InMe3 adsorbed on amorphous SiO2 with 2.1 OSiMe3 and 2.1 OH per nm², undissociated, 0.69 molecules/nm² | rev-vdW-DF2//r²SCAN+rVV10 (remark: not checked against measurements; distant slab atoms move, so it may depend on the cell's size; one small patch, and a learned potential made the glass; the surface is metastable, as it has a lower form) | binding energy to the surface (negative if bound) -0.67 eV
adsorbed Mo(CO)6 on a bare monoclinic HfO2 (-111) surface, undissociated, 0.76 molecules/nm² | r²SCAN+rVV10 (remark: not checked against measurements) | binding energy to the surface (negative if bound) -1.53 eV